DFT results

hybrid DFT (HSE06) run on Ga substituting for Mo in free-standing monolayer 2H-MoS₂ (remark: a charge is only barely stable) finished: ground-state charge for electron chemical potential at midgap = 0.00 e, most positive thermodynamically stable charge = 1 e, most negative thermodynamically stable charge = -2 e
dielectric-dependent range-separated hybrid r2SCAN run on Rh substituting for W in free-standing monolayer 2H-WS₂ finished: ground-state charge for electron chemical potential at midgap = 0.00 e, most positive thermodynamically stable charge = 1 e, most negative thermodynamically stable charge = -1 e
dielectric-dependent range-separated hybrid r2SCAN run on In substituting for Te in free-standing monolayer 2H-MoTe₂ finished: ground-state charge for electron chemical potential at midgap = 0.00 e, most positive thermodynamically stable charge = 1 e, most negative thermodynamically stable charge = -1 e
rev-vdW-DF2 run on Cl on an outer site of N in free-standing monolayer MoSi2N4 finished: ground-state charge for electron chemical potential at midgap = 0.00 e
dielectric-dependent range-separated hybrid r2SCAN run on free-standing Janus MoSSe ML (2H) containing C at one Se site (remark: a charge is only barely stable) finished: ground-state charge for electron chemical potential at midgap = 0.00 e, most positive thermodynamically stable charge = 1 e, most negative thermodynamically stable charge = -1 e
r2SCAN+rVV10 run on Au adsorbed on free-standing monolayer 1T-ZrSe₂ finished: ground-state charge for electron chemical potential at midgap = 1 e
rev-vdW-DF2 run on Sn replacing one Ge atom in isolated 1L puckered GeSe finished: ground-state charge for electron chemical potential at midgap = 0.00 e
r2SCAN+rVV10 run on oxygen ad-atom on a free-standing BiOCl sheet one layer thick (remark: a further charge may be stable) finished: ground-state charge for electron chemical potential at midgap = -1 e